Calculated properties

Within r2SCAN, orthorhombic La2Zn2Si3 (Cmcm) is found to have a plasma frequency of 2.46 eV, a root-mean-square Fermi velocity of 3.63 ×10⁵ m/s, a ρλ of 33.6 ×10⁻¹⁶ Ω m², a ħω_p,min of 2.27 eV, a maximum plasma frequency of 2.56 eV and a product of resistivity and electron mean free path along the most favourable axis of 28.2 ×10⁻¹⁶ Ω m².

ScZr4Zn (C2/c) was studied in r2SCAN, where its plasma frequency equals 2.26 eV, its root-mean-square Fermi velocity equals 2.02 ×10⁵ m/s, its ρλ equals 20.8 ×10⁻¹⁶ Ω m², its ħω_p,min equals 2.12 eV, its maximum plasma frequency equals 2.34 eV and its product of resistivity and electron mean free path along the most favourable axis equals 18.7 ×10⁻¹⁶ Ω m².

orthorhombic V12WGe3 (Pmmm) was studied in r2SCAN, where its plasma frequency equals 2.24 eV, its root-mean-square Fermi velocity equals 1.59 ×10⁵ m/s, its ρλ equals 17.1 ×10⁻¹⁶ Ω m², its ħω_p,min equals 2.12 eV, its maximum plasma frequency equals 2.45 eV and its product of resistivity and electron mean free path along the most favourable axis equals 15.5 ×10⁻¹⁶ Ω m².

orthorhombic Y6RuPd5 (Cmmm) was studied in r2SCAN, where its plasma frequency equals 5.09 eV, its root-mean-square Fermi velocity equals 6.17 ×10⁵ m/s, its ρλ equals 12.2 ×10⁻¹⁶ Ω m², its ħω_p,min equals 4.94 eV, its maximum plasma frequency equals 5.18 eV and its product of resistivity and electron mean free path along the most favourable axis equals 11.3 ×10⁻¹⁶ Ω m².

Within r2SCAN, tetragonal DyCr2Ge2 (I4/mmm) is found to have a plasma frequency of 3.17 eV, a root-mean-square Fermi velocity of 4.03 ×10⁵ m/s, a ρλ of 21.4 ×10⁻¹⁶ Ω m², a ħω_p,min of 2.74 eV, a maximum plasma frequency of 3.37 eV and a product of resistivity and electron mean free path along the most favourable axis of 19.7 ×10⁻¹⁶ Ω m².

Within r2SCAN, monoclinic Y6Mg2C (C2/m) is found to have a plasma frequency of 1.00 eV, a root-mean-square Fermi velocity of 1.73 ×10⁵ m/s, a ρλ of 91.9 ×10⁻¹⁶ Ω m², a ħω_p,min of 0.77 eV, a maximum plasma frequency of 1.25 eV and a product of resistivity and electron mean free path along the most favourable axis of 64.0 ×10⁻¹⁶ Ω m².

tetragonal GeBSe4 (I41/a) was studied in r2SCAN+rVV10, where its plasma frequency equals 3.13 eV, its root-mean-square Fermi velocity equals 4.69 ×10⁵ m/s, its ρλ equals 24.6 ×10⁻¹⁶ Ω m², its ħω_p,min equals 0.26 eV, its maximum plasma frequency equals 3.83 eV and its product of resistivity and electron mean free path along the most favourable axis equals 16.5 ×10⁻¹⁶ Ω m².

tetragonal Ba2Zn4Sn3Bi (P-4m2) was studied in r2SCAN, where its plasma frequency equals 4.08 eV, its root-mean-square Fermi velocity equals 8.66 ×10⁵ m/s, its ρλ equals 29.9 ×10⁻¹⁶ Ω m², its ħω_p,min equals 1.29 eV, its maximum plasma frequency equals 4.92 eV and its product of resistivity and electron mean free path along the most favourable axis equals 21.4 ×10⁻¹⁶ Ω m².

monoclinic U4PSe3 (P2/m) was studied in r2SCAN, where its plasma frequency equals 2.29 eV, its root-mean-square Fermi velocity equals 3.08 ×10⁵ m/s, its ρλ equals 32.3 ×10⁻¹⁶ Ω m², its ħω_p,min equals 1.12 eV, its maximum plasma frequency equals 2.70 eV and its product of resistivity and electron mean free path along the most favourable axis equals 23.8 ×10⁻¹⁶ Ω m².

tetragonal VPt12Sn3 (P4/mmm) was studied in r2SCAN, where its plasma frequency equals 2.37 eV, its root-mean-square Fermi velocity equals 2.95 ×10⁵ m/s, its ρλ equals 28.2 ×10⁻¹⁶ Ω m², its ħω_p,min equals 1.74 eV, its maximum plasma frequency equals 2.62 eV and its product of resistivity and electron mean free path along the most favourable axis equals 23.7 ×10⁻¹⁶ Ω m².

Within r2SCAN, Ta2PtGa3 (P63/mmc) is found to have a plasma frequency of 3.19 eV, a root-mean-square Fermi velocity of 4.33 ×10⁵ m/s, a ρλ of 23.7 ×10⁻¹⁶ Ω m², a ħω_p,min of 2.89 eV, a maximum plasma frequency of 3.70 eV and a product of resistivity and electron mean free path along the most favourable axis of 19.0 ×10⁻¹⁶ Ω m².

Within r2SCAN, orthorhombic CaYPd2In4 (Amm2) is found to have a plasma frequency of 4.22 eV, a root-mean-square Fermi velocity of 6.02 ×10⁵ m/s, a ρλ of 17.6 ×10⁻¹⁶ Ω m², a ħω_p,min of 3.96 eV, a maximum plasma frequency of 4.55 eV and a product of resistivity and electron mean free path along the most favourable axis of 15.4 ×10⁻¹⁶ Ω m².

La4MgZn5 (P4/mmm) was studied in r2SCAN, where its plasma frequency equals 3.56 eV, its root-mean-square Fermi velocity equals 3.99 ×10⁵ m/s, its ρλ equals 17.8 ×10⁻¹⁶ Ω m², its ħω_p,min equals 2.78 eV, its maximum plasma frequency equals 3.89 eV and its product of resistivity and electron mean free path along the most favourable axis equals 14.9 ×10⁻¹⁶ Ω m².

tetragonal HfTi2Ta (P4/mmm) was studied in r2SCAN, where its plasma frequency equals 3.51 eV, its root-mean-square Fermi velocity equals 3.07 ×10⁵ m/s, its ρλ equals 13.4 ×10⁻¹⁶ Ω m², its ħω_p,min equals 3.06 eV, its maximum plasma frequency equals 3.72 eV and its product of resistivity and electron mean free path along the most favourable axis equals 11.6 ×10⁻¹⁶ Ω m².

monoclinic Zr5Al (Cm) was studied in r2SCAN, where its plasma frequency equals 2.54 eV, its root-mean-square Fermi velocity equals 2.58 ×10⁵ m/s, its ρλ equals 21.4 ×10⁻¹⁶ Ω m², its ħω_p,min equals 1.72 eV, its maximum plasma frequency equals 3.47 eV and its product of resistivity and electron mean free path along the most favourable axis equals 12.2 ×10⁻¹⁶ Ω m².

Within r2SCAN, rhombohedral Pd6PtSn12 (R-3) is found to have a plasma frequency of 4.59 eV, a root-mean-square Fermi velocity of 7.11 ×10⁵ m/s, a ρλ of 17.6 ×10⁻¹⁶ Ω m², a ħω_p,min of 4.20 eV, a maximum plasma frequency of 4.77 eV and a product of resistivity and electron mean free path along the most favourable axis of 16.6 ×10⁻¹⁶ Ω m².

Within r2SCAN, orthorhombic Sc6Cu5Ge (Immm) is found to have a plasma frequency of 3.63 eV, a root-mean-square Fermi velocity of 3.76 ×10⁵ m/s, a ρλ of 14.8 ×10⁻¹⁶ Ω m², a ħω_p,min of 3.01 eV, a maximum plasma frequency of 4.00 eV and a product of resistivity and electron mean free path along the most favourable axis of 12.8 ×10⁻¹⁶ Ω m².

tetragonal La2Pt4Al3Ge (P-4m2) was studied in r2SCAN, where its plasma frequency equals 4.30 eV, its root-mean-square Fermi velocity equals 5.11 ×10⁵ m/s, its ρλ equals 14.2 ×10⁻¹⁶ Ω m², its ħω_p,min equals 2.53 eV, its maximum plasma frequency equals 4.95 eV and its product of resistivity and electron mean free path along the most favourable axis equals 10.9 ×10⁻¹⁶ Ω m².

Within r2SCAN, orthorhombic YPd5Si2 (Immm) is found to have a plasma frequency of 3.77 eV, a root-mean-square Fermi velocity of 4.89 ×10⁵ m/s, a ρλ of 18.4 ×10⁻¹⁶ Ω m², a ħω_p,min of 3.16 eV, a maximum plasma frequency of 4.24 eV and a product of resistivity and electron mean free path along the most favourable axis of 14.6 ×10⁻¹⁶ Ω m².

Within r2SCAN, cubic Hf6Rh7Al16 (Fm-3m) is found to have a plasma frequency of 2.48 eV, a root-mean-square Fermi velocity of 2.64 ×10⁵ m/s and a ρλ of 22.6 ×10⁻¹⁶ Ω m².

Within r2SCAN, La5Y4Mg (P4/mmm) is found to have a plasma frequency of 2.91 eV, a root-mean-square Fermi velocity of 3.49 ×10⁵ m/s, a ρλ of 21.5 ×10⁻¹⁶ Ω m², a ħω_p,min of 0.92 eV, a maximum plasma frequency of 3.51 eV and a product of resistivity and electron mean free path along the most favourable axis of 14.9 ×10⁻¹⁶ Ω m².

Within r2SCAN, monoclinic BiP2O7 (P21) is found to have a plasma frequency of 1.48 eV, a root-mean-square Fermi velocity of 2.12 ×10⁵ m/s, a ρλ of 51.9 ×10⁻¹⁶ Ω m², a ħω_p,min of 0.41 eV, a maximum plasma frequency of 2.11 eV and a product of resistivity and electron mean free path along the most favourable axis of 26.8 ×10⁻¹⁶ Ω m².

Within r2SCAN, tetragonal Hf5Fe4Ag (P4/mmm) is found to have a plasma frequency of 3.42 eV, a root-mean-square Fermi velocity of 4.04 ×10⁵ m/s, a ρλ of 18.0 ×10⁻¹⁶ Ω m², a ħω_p,min of 1.90 eV, a maximum plasma frequency of 3.97 eV and a product of resistivity and electron mean free path along the most favourable axis of 13.7 ×10⁻¹⁶ Ω m².

Within r2SCAN, tetragonal CrFe2Ir9 (P4/mmm) is found to have a plasma frequency of 3.97 eV, a root-mean-square Fermi velocity of 3.01 ×10⁵ m/s, a ρλ of 10.9 ×10⁻¹⁶ Ω m², a ħω_p,min of 3.07 eV, a maximum plasma frequency of 4.35 eV and a product of resistivity and electron mean free path along the most favourable axis of 9.08 ×10⁻¹⁶ Ω m².

Within r2SCAN, Zr2MoAl3 (R-3m) is found to have a plasma frequency of 3.51 eV, a root-mean-square Fermi velocity of 3.51 ×10⁵ m/s, a ρλ of 15.4 ×10⁻¹⁶ Ω m², a ħω_p,min of 2.87 eV, a maximum plasma frequency of 4.53 eV and a product of resistivity and electron mean free path along the most favourable axis of 10.5 ×10⁻¹⁶ Ω m².

monoclinic Ca4RhAu (C2/c) was studied in r2SCAN, where its plasma frequency equals 2.69 eV, its root-mean-square Fermi velocity equals 3.82 ×10⁵ m/s, its ρλ equals 27.6 ×10⁻¹⁶ Ω m², its ħω_p,min equals 2.45 eV, its maximum plasma frequency equals 3.08 eV and its product of resistivity and electron mean free path along the most favourable axis equals 21.5 ×10⁻¹⁶ Ω m².

orthorhombic Sc2Fe5C4 (Fmmm) was studied in r2SCAN, where its plasma frequency equals 3.16 eV, its root-mean-square Fermi velocity equals 2.37 ×10⁵ m/s, its ρλ equals 12.5 ×10⁻¹⁶ Ω m², its ħω_p,min equals 2.67 eV, its maximum plasma frequency equals 3.43 eV and its product of resistivity and electron mean free path along the most favourable axis equals 10.8 ×10⁻¹⁶ Ω m².

rhombohedral Y3MgZn8 (R3m) was studied in r2SCAN, where its plasma frequency equals 3.36 eV, its root-mean-square Fermi velocity equals 4.49 ×10⁵ m/s, its ρλ equals 20.7 ×10⁻¹⁶ Ω m², its ħω_p,min equals 2.61 eV, its maximum plasma frequency equals 3.67 eV and its product of resistivity and electron mean free path along the most favourable axis equals 17.5 ×10⁻¹⁶ Ω m².

Within r2SCAN, tetragonal BaIr4In6 (I-42m) is found to have a plasma frequency of 2.08 eV, a root-mean-square Fermi velocity of 2.45 ×10⁵ m/s, a ρλ of 30.8 ×10⁻¹⁶ Ω m², a ħω_p,min of 1.97 eV, a maximum plasma frequency of 2.29 eV and a product of resistivity and electron mean free path along the most favourable axis of 25.5 ×10⁻¹⁶ Ω m².

tetragonal Hf4FeCo3 (I4/mmm) was studied in r2SCAN, where its plasma frequency equals 4.11 eV, its root-mean-square Fermi velocity equals 4.99 ×10⁵ m/s, its ρλ equals 15.3 ×10⁻¹⁶ Ω m², its ħω_p,min equals 4.05 eV, its maximum plasma frequency equals 4.14 eV and its product of resistivity and electron mean free path along the most favourable axis equals 15.0 ×10⁻¹⁶ Ω m².

Within r2SCAN+rVV10, tetragonal BaSn2Sb2 (I4/mmm) is found to have a plasma frequency of 4.98 eV, a root-mean-square Fermi velocity of 8.01 ×10⁵ m/s, a ρλ of 17.6 ×10⁻¹⁶ Ω m², a ħω_p,min of 1.53 eV, a maximum plasma frequency of 6.01 eV and a product of resistivity and electron mean free path along the most favourable axis of 12.4 ×10⁻¹⁶ Ω m².

Within r2SCAN, tetragonal Sc2Rh5P2 (P4/mmm) is found to have a plasma frequency of 3.49 eV, a root-mean-square Fermi velocity of 4.19 ×10⁵ m/s, a ρλ of 18.3 ×10⁻¹⁶ Ω m², a ħω_p,min of 3.31 eV, a maximum plasma frequency of 3.57 eV and a product of resistivity and electron mean free path along the most favourable axis of 17.0 ×10⁻¹⁶ Ω m².